Calculated properties

Pd7CuAs2 (I4/mmm), (100) surface, 4.0 Å film / PBEsol / work function φ 4.7 eV
NbPd (P4/mmm), (101) surface, 13.8 Å film / LDA / work function φ 4.9 eV
Ag3CuIn3 (P63/mmc), (10-11) surface, 7.6 Å film / HSE06 / work function φ 4.0 eV
Mg6Ga5Al (Immm), (001) surface, 6.4 Å film / PBEsol / work function φ 3.8 eV
IrB (P-6m2), (11-20) surface, 4.5 Å film / r2SCAN / work function φ 5.5 eV
orthorhombic Fe5Ga(100) slab (Cmmm), t_film = 7.8 Å / PBEsol / work function φ 4.9 eV
tetragonal CaInMg(100) slab (P4/nmm), t_film = 13.3 Å / rev-vdW-DF2 / work function φ 3.3 eV
monoclinic Pd4PtTa2(100) slab (C2/m), t_film = 4.4 Å / r2SCAN / work function φ 4.5 eV
monoclinic Cl2I4Rb2Tc(110) slab (C2/m), t_film = 18.3 Å / r2SCAN / work function φ 5.4 eV
monoclinic Au5Ga2Zn2(001) slab (C2/m), t_film = 10.5 Å / PBEsol / work function φ 4.5 eV
cubic Rh3Sn(111) slab (Pm-3m), t_film = 9.0 Å / HSE06 / work function φ 4.7 eV
cubic GeIrLa(001) slab (P213), t_film = 6.5 Å / r2SCAN / work function φ 3.4 eV
rhombohedral CZr3(11-20) slab (R-3m), t_film = 9.7 Å / LDA / work function φ 3.4 eV
rhombohedral As8Pd3Rh(0001) slab (R-3), t_film = 3.5 Å / PBEsol / work function φ 4.8 eV
LaPdSb2, thin (100)-oriented layer, ≈9-Å-thick layer / rev-vdW-DF2 / work function φ 3.9 eV
YNb2O6 (C2/m), (010) surface, 5.7 Å film / HSE06 / work function φ 3.1 eV
trigonal CdSb2(0001) slab (P-3m1), t_film = 11.0 Å / LDA / work function φ 5.3 eV
monoclinic HfSe2TaTe2 (P2/m), two-dimensional crystal, 2-layer-thick film / LDA / work function φ 4.9 eV
tetragonal Ga2V3(100) slab (P4/mbm), t_film = 6.5 Å / r2SCAN / work function φ 4.4 eV
tetragonal CoNbSi(001) slab (P4/nmm), t_film = 18.5 Å / PBEsol / work function φ 3.4 eV
tetragonal chromium monosilicide (CrSi) (P4/nmm), (100) face, t_film = 10.5 Å / LDA / work function φ 4.7 eV; vs measured: CrSi (P213): work function = 3.47 eV (298 K)
monoclinic NiPd2Te6(010) slab (C2/m), t_film = 4.0 Å / PBEsol / work function φ 4.8 eV
trigonal FeIr2(11-20) slab (P-3m1), t_film = 4.0 Å / HSE06 / work function φ 4.7 eV
Au5Cu3 (P4/mmm), (110) surface, 6.0 Å film / PBEsol / work function φ 5.1 eV
BaIn2Rh, thin (001)-oriented layer, ≈8-Å-thick layer / SCAN+rVV10 / work function φ 3.7 eV
hexagonal BaZn(11-20) slab (P63/mmc), t_film = 11.5 Å / BEEF-vdW / work function φ 2.8 eV
orthorhombic Mo2Nb2Si10Ta(001) slab (Fmmm), t_film = 11.4 Å / HSE06 / work function φ 3.8 eV
tetragonal AsSb2Sn3(110) slab (I4/mmm), t_film = 12.0 Å / HSE12 (remark: doubtful) / work function φ 4.7 eV
YFeAl4 (Pmma), (001) surface, 6.7 Å film / mBEEF / work function φ 3.8 eV
hexagonal Mg3Zr4(0001) slab (P63/m), t_film = 12.4 Å / PBEsol / work function φ 4.1 eV
rhombohedral In2NTi2(11-20) slab (R-3m), t_film = 10.9 Å / r2SCAN / work function φ 3.8 eV
Hf2CSb (R-3m), (11-20) surface, 6.8 Å film / rev-vdW-DF2 / work function φ 4.2 eV